Formula & Symmetry & Case & Functional & Remark & Result \\
\hline
divanadium nitride & #162 & Ti diffusing by the vacancy mechanism, on the V sublattice, in a pair with one V vacancy & RPBE on r2SCAN geometries & not checked against measurements & solute–vacancy binding enthalpy at 0 K (positive when the pair is bound) 0.01 eV \\
wurtzite aluminum nitride & #186 & $\mathrm{Be_{Al}}$-$\mathrm{V_{N}}$, charge state -1, Cs symmetry & PBEsol at r2SCAN's lattice & - & ⟨d(Be–N)⟩ over 3 N neighbors of the defect Be 1.715 Å \\
a layer of atomic F on the Mo(100) surface & - & 10.1 F atoms/nm² & r2SCAN+rVV10 on rescaled rev-vdW-DF2 geometries & the same calculation in rev-vdW-DF2 missed its lab check on pure metals & mean E$_{ads}$ per F from HF(g) with release of ½ H$_{2}$(g), negative for exothermic adsorption -1.81 eV \\
amorphous 2:1:3 indium-gallium-zinc oxide & - & Zn atom (bonded to 4 O; 3.53 Å from the defect) (the higher in coupling of 2 such) at an O vacancy (charge 0; the missing O was bonded to 3 In; nearest metals In at 1.9 Å, In at 2.0 Å, In at 2.6 Å, Ga at 2.7 Å and Ga at 3.2 Å) & LAK on r2SCAN geometries & such values missed their lab check; a learned potential made the glass; the sign means little, as η is near 1 & ⁶⁷Zn NMR quadrupolar coupling parameter C_Q 26.2 MHz \\
monoclinic zirconia & #14 & $\mathrm{Fe_{Zr}}$, charge -2, spin 2, about C1 symmetry, nucleus: O with 3 Zr at 2.11 to 2.21 Å and 1 Fe at 2.24 Å, 2.24 Å from the atom with the most spin, mean of 2 alike & HSE06 hybrid DFT & - & p contribution to the site's PAW-sphere spin magnetisation 0.015 electrons \\
gaseous MoCl5(OSiMe3) & - & name: pentachloro(trimethylsiloxo)molybdenum & G0W0@ωB97X-D3(BJ)//ωB97X-D3(BJ) & not checked against measurements & vertical ionization energy from occupied level 1 (counted from the HOMO, degenerate levels as one) 10.5 eV; vertical ionization energy from occupied level 2 (counted from the HOMO, degenerate levels as one) 11.1 eV; vertical ionization energy from occupied level 3 (counted from the HOMO, degenerate levels as one) 11.4 eV; vertical ionization energy from occupied level 4 (counted from the HOMO, degenerate levels as one) 11.4 eV; vertical ionization energy from occupied level 5 (counted from the HOMO, degenerate levels as one) 11.4 eV; vertical ionization energy from occupied level 6 (counted from the HOMO, degenerate levels as one) 11.5 eV \\
amorphous 3:1:1 indium-gallium-zinc oxide & - & H atom (neighbours In at 1.75 Å (which has 4 O), Zn at 1.99 Å (4 O); nearest O at 2.41 and 2.51 Å) at an O vacancy with one H 2.2 Å away (charge -1; as H on metal; the missing O was bonded to 4 In; the metals nearest to the vacant site are In at 1.8 Å, In at 2.0 Å, In at 2.4 Å, In at 2.6 Å and In at 3.7 Å) & r2SCAN meta-GGA & such values missed their lab check, which had only other elements; a learned potential made the glass; it may ionize in a larger cell; metals trap two of the electrons, and in HSE06 such forms are almost never as stable as charge +1 & electric quadrupole coupling constant C_Q of the ²H nucleus 0.056 MHz; EFG tensor asymmetry 0.16 \\
Al(N(CH3)2)Cl2 adsorbed on Al/Cu-terminated η2-CuAl(001) (axes b < c < a) & - & - & detailed balance with unit sticking on r2SCAN+rVV10//rev-vdW-DF2 & the same calculation in rev-vdW-DF2 missed its lab check on binding energies & log10 of the rate constant for desorption in s⁻¹ at 200 °C -11.5; log10 of the rate constant for desorption in s⁻¹ at 300 °C -6.3; log10 of the rate constant for desorption in s⁻¹ at 400 °C -2.7 \\
outward diffusion of F at the Sc-terminated ScSi(010) surface & - & axes c < a < b, the most weakly bound atom of an adsorbed layer of 5.2 F atoms/nm² (3 per cell), with the others left on the surface, from its most stable site up to 2.15 Å deep to that on the surface & rev-vdW-DF2 & not checked against measurements; a lower route may have been missed; the saddle leads to a state with another adatom moved & overall ΔE‡ (no ZPE correction) 0.21 eV; zero-point energy correction to the barrier -0.02 eV; ν$_{0}$(300 °C) 5.3e+12 s⁻¹ \\
triniobium aluminide & #223 & free-standing 0.64 nm thick (111) film, 9 atomic planes, both outermost planes Al, [1$\bar{2}$1] transport at 300 K & RPBE on rescaled r2SCAN geometries & not checked against measurements & ballistic conductance per unit width 3.40 G₀/nm; specific ballistic conductance G$_{b}$/A 0.409 ×10¹⁵ S/m²; ratio of ballistic conductance per cross-sectional area to that of the bulk 0.409; bulk-normalized conductivity (CRTA, same τ as bulk) 0.336 \\
dissociation of adsorbed OH into H and O on the mixed Ni/Si-terminated (111) surface of NiSi at a precoverage of 13.0 O per nm² & - & surface cell area 1.16 nm² & r2SCAN+rVV10//rev-vdW-DF2 & the same calculation in rev-vdW-DF2 missed its lab check on clean surfaces' barriers; the surface itself rearranges; the layer rearranges into a lower form than its reference; an adsorbed state may be short-lived; the layer has a lower arrangement that the search missed; may include a further rebuilding of the surface & reverse reaction barrier with respect to separately adsorbed products 1.17 eV \\
the reaction SiBr* + H* → HBr* + Si* on Si-terminated ZrSi2(021) (axes c < a < b) & - & - & r2SCAN+rVV10//rev-vdW-DF2 & the same calculation in rev-vdW-DF2 missed its lab check; only an estimate, as no saddle converged & reaction barrier referenced to the separately adsorbed reactants 1.90 eV \\
amorphous indium gallium zinc oxide (In:Ga:Zn = 3:1:2 in atomic ratio) with interstitial oxygen & - & site whose q = 0 relaxed structure is a peroxide, cation distances 1.93 Å (Zn) and 2.44 Å (In) for one O, 2.27, 2.31 and 2.32 Å (all In) for the other & HSE06 (relaxed in HSE06) & a learned potential made the glass; not checked against measurements, and a related check on crystals missed; one site in one model; includes a lasting rearrangement of the glass; a lower form of another sort isn't counted & transition level ε(0/−1) measured down from the CBM 0.64 eV; transition level ε(−1/−2) measured down from the CBM 1.56 eV; transition level ε(0/−1) measured from the VBM 1.73 eV; transition level ε(−1/−2) measured from the VBM 0.80 eV \\
near-interface O dangling-bond defect (O bonded to two Al) with additional H in a-Al$_{2}$O$_{3}$/monolayer MoS$_{2}$ & - & at a depth of 1.2 Å in amorphous Al$_{2}$O$_{3}$ from interface 1 & HSE06+D3(BJ) & one site in one model; includes a wider rearrangement of the stack; a lower structure may be missing; not checked against measurements & binding energy of H relative to a free H atom (positive if bound), charge state 0 before and after binding 5.54 eV \\
one oxygen atom introduced into the amorphous Ru$_{46}$W$_{28}$N$_{26}$ structure & - & mean of the supercells, without zero-point correction & RPBE on rescaled r2SCAN geometries & not checked against measurements; a site's energy may be too low, if the glass itself settled; a most stable site has a host atom moved to another place, and a lower one may have been missed; the glass itself settled at a site, which makes this unsure; a learned potential made the glass & solution energy per atom at the most stable site relative to triplet O$_{2}$ gas -1.73 eV \\
zincblende indium phosphide & #216 & $\mathrm{O_{P}}$-$\mathrm{O_{P}}$, charge +1, spin 1/2, about Cs symmetry, nucleus: P with 4 In at 2.55 to 2.58 Å, 6.14 Å from the atom with the most spin & HSE06 hybrid DFT & this charge is never the stable one & Voronoi spin population of the atom 0.009 electrons; p contribution to the site's PAW-sphere spin magnetisation 0.005 electrons \\
p(2×2)-O/Pt(111) (0.25 ML, fcc hollow) & - & C atom (in C9H9O3Ru; bonded to O and Ru, and to Pt of the surface; C-O 1.17 Å, C-Ru 2.00 Å, C-surface Pt 2.04 Å) of the adsorbed product of the step Ru(dmbd)(CO)3 → C9H9O3Ru* + H* (Ru(dmbd)(CO)3 dissociates at a C-H bond of one of the diene's methyls; dmbd = 2,3-dimethylbutadiene), at a coverage of 0.94/nm² & r2SCAN+rVV10 & the program warned about the relaxation's electronic state; the product may have lower forms & height h above the top non-H atom of the adsorbate-free slab 1.0 Å \\
interstitially incorporated Ir in amorphous MgAl$_{2}$O$_{4}$ & - & net charge +1, mean of per-cell minimum-energy sites & r2SCAN meta-GGA & this method missed its lab check; a learned potential made the glass & nearest-neighbor distance of Ir 2.04 Å \\
Si$_{3}$N$_{4}$(10$\bar{1}$0) (β phase, clean surface + 3.0 adsorbed HBr per nm²) & - & 1.32 nm² surface cell & r2SCAN+rVV10 & a rebuilt layer, which a real surface needn't reach & total number of ruptured back bonds in the cell 3 \\
amorphous gallium-zinc oxide (5:1 Ga:Zn) & - & Ga atom (bonded to 4 O; 3.47 Å from the defect) at an O vacancy holding one H (charge -1; as H on metal; the missing O was bonded to 3 Ga; nearest metals Ga at 1.5 Å, Ga at 1.5 Å, Ga at 1.8 Å, Ga at 3.3 Å and Ga at 3.5 Å) & r2SCAN meta-GGA & not checked against measurements; a learned potential made the glass; metals trap two of the electrons; without the cell's charged background, about 0.2 eV higher per unit of positive charge; with the core hole its sign may differ & Ga 1s BE shift (initial state only) vs. mean Ga BE of the defect-free film 0.28 eV; Ga 1s BE shift (initial state only, same atom, defective minus pristine) -0.07 eV \\
reactant complex of the gas-phase ligand exchange Hf(N(CH3)2)4 + Al(CH3)2Cl → Hf(N(CH3)2)3Cl + Al(N(CH3)2)(CH3)2 & - & calculated as a singlet & ωB97X-D3(BJ) & - & Al-N bond distance (bond that forms during the reaction) 1.94 Å; aluminum-nitrogen bond order from Mayer analysis for the bond that the reaction forms 0.56 \\
Ru(0001), with a quarter layer of O in hcp hollows (2×2) & - & N atom (bonded to H and 2 C, and to Ru of the surface) of intact adsorbed HNEtMe, coverage 0.99 per nm² & RPBE ΔSCF on r2SCAN+rVV10 geometries & not checked against measurements & core-level N 1s binding-energy shift (relative to N bonded to H and 2 C in gaseous HNEtMe, after adding the adsorbate-free surface's work function) 0.06 eV \\
Al8SbAs7 & F-43m & Cr on Al's site, an ordered alloy, on the 16e site with 3 As + 1 Sb neighbours at a mean 2.49 Å & r2SCAN with HSE06 band edges & this method missed its lab check on levels & ZPL (h⁺ capture at q = -1) 1.17 eV \\
an extra Y atom in amorphous silicon oxycarbide with 9% C and no H & - & charge +3, Fermi level at mid-gap, mean over cells' lowest sites & HSE06 on r2SCAN geometries & not checked against measurements; the glass is a bond-switching model & E$_{sol}$ (ref. free Y atom) -4.35 eV \\
Si(OH)$_{3}$–OSi(OSiH$_{3}$)$_{3}$ + H2O (aqueous Si–O cleavage assisted by H$_{3}$PO$_{4}$, SiO$_{2}$ cluster model) & - & extra explicit waters: 3, etchant: 1 M, mechanism: associative & r2SCAN-D4/SMD//B3LYP-D4 & this method missed its lab check & Gibbs energy change ΔG for forming the prereaction complex from the separated reactants at 25 °C 3.3 kJ mol⁻¹; ΔG of TS1 for Si-O bond formation at 25 °C with respect to the separate reactants 61.6 kJ mol⁻¹; free energy ΔG of the reaction intermediate referenced to infinitely separated reactants (adduct, 25 °C) 46.9 kJ mol⁻¹; Gibbs free energy of TS2 (Si–O bond cleavage with 2 H transfers) relative to the separated reactants at 25 °C 56.4 kJ mol⁻¹; ΔG of the product complex vs. separated reactants (25 °C) 21.5 kJ mol⁻¹ \\
gaseous V(NH2) & - & name: amidovanadium & binary-encounter-Bethe (BEB) theory on G0W0 levels//ωB97X-D3(BJ) & not checked against measurements & Maxwellian-averaged ionization rate coefficient at an electron temperature of 2 eV 1.2e-15 m³/s; Maxwellian-averaged ionization rate coefficient at an electron temperature of 3 eV 5.5e-15 m³/s; Maxwellian-averaged ionization rate coefficient at an electron temperature of 5 eV 2.2e-14 m³/s; Maxwellian-averaged ionization rate coefficient at an electron temperature of 10 eV 8e-14 m³/s \\
bare GaAs (110) substrate & - & O atom (bonded to C and Si; one of 2 alike) of intact adsorbed Si(OEt)4, at a coverage of 0.74/nm² & PBEsol ΔSCF on r2SCAN+rVV10 geometries & not checked against measurements & ΔBE(O 1s) vs. O bonded to C and Si in TEOS(g) 0.20 eV \\
HF/Ge(100) at a coverage of 3.1 HF per nm² (starting from the clean p(2×2) buckled-dimer surface) & - & recoil ejection of F from the surface, outward normal impulse on an outermost fluorine atom bound to 1 surface germanium atom, 1.28 nm² simulation cell at 0 K & r2SCAN meta-GGA & this method missed its lab check on differences between elements' cohesive energies & vertical dissociation energy for removing a neutral fluorine atom at fixed geometry 4.82 eV \\
vitreous Ta$_{3}$N$_{5}$ & - & one He atom & r2SCAN+rVV10 & not checked against measurements; a learned potential made the glass & overall permeation barrier along the optimal minimum-energy path (MEP) through the glass, referenced to the isolated gas species (5-cell median) 1.77 eV; E$_{top}$ − E$_{gas}$ for permeation, ZPE included (highest point of the easiest path through the glass above the free-gas level, 5-cell median) 1.86 eV \\
clean (111) surface of palladium & - & C atom (bonded to 2 H, O and C) of intact adsorbed EtOH, at a coverage of 0.95/nm² & RPBE ΔSCF on r2SCAN+rVV10 geometries & not checked against measurements & core-level C 1s binding-energy shift (relative to C bonded to 2 H, O and C in gaseous EtOH, after adding the adsorbate-free surface's work function) -1.31 eV \\
cleavage of the Si–Si bond in the Si cluster model SiF$_{3}$-SiH$_{2}$F by aqueous HF$_{2}$⁻ & - & extra explicit waters: 3, etchant: 1 M, mechanism: associative & DLPNO-CCSD(T)/CBS//B3LYP-D4 plus ωB97M-V/SMD solvation & this method missed its lab check & Gibbs energy change ΔG for forming the prereaction complex from the separated reactants at 25 °C 30.1 kJ mol⁻¹; free energy of TS1 (Si–O formation with H transfer) relative to the isolated reactants at 25 °C 34.0 kJ mol⁻¹; G$_{rel}$ of the 1st intermediate (adduct, T = 25 °C, referenced to separated reactants) -1.3 kJ mol⁻¹; Gibbs energy of the second transition state relative to the separated reactants (Si-F forms, Si-O breaks and 3 H transfers, 25 °C) 29.1 kJ/mol; relative free energy at 25 °C of the adduct formed as the second intermediate, with the sum of the isolated reactants set to zero -22.7 kJ mol⁻¹; G$_{rel}$ of TS3 (Si–F formation + H transfer, 25 °C, zero at isolated reactants) 5.3 kJ mol⁻¹ \\
amorphous 2:3:1 indium-gallium-zinc oxide & - & O atom (bonded to 3 Ga; 2.28 Å from the defect) at an O vacancy holding two H (charge +2; as one H on metal and a hydroxyl; the missing O was bonded to 2 In and 2 Ga; nearest metals Ga at 1.9 Å, Ga at 2.4 Å, In at 2.5 Å, In at 3.0 Å and In at 3.4 Å) & r2SCAN meta-GGA & such values missed their lab check; a learned potential made the glass & ¹⁷O C_Q 3.88 MHz; EFG tensor asymmetry 0.83 \\